We ran r2SCAN meta-GGA on a two-dimensional crystal of Cd2FeO6 (remark: doubtful) and found that its work function Φ is 7.86 eV.
When a two-dimensional crystal of MoTaS2Te2 is calculated with r²SCAN+rVV10 (remark: doubtful), the work function Φ is 4.93 eV.
We ran DFT (PBE) on a two-dimensional crystal of Zr3SnS8 and found that its work function Φ is 6.70 eV.
We ran DFT-LDA on a two-dimensional crystal of VS2 (remark: doubtful) and found that its work function Φ is 6.21 eV.